detailed balance with unit sticking on rev-vdW-DF2 predicts that Al(Me-amd)(CH3)2 adsorbed on Al/Co-terminated CoAl(110) (Me-amd: N,N'-dimethylacetamidinate) (remark: this method missed its lab check on binding energies; a bond is so stretched that an adsorbate may be little more than its pieces) has a log10 k$_{des}$ (s⁻¹) at 200 °C of -0.8 and a log10 k$_{des}$ (s⁻¹) at 300 °C of 2.8.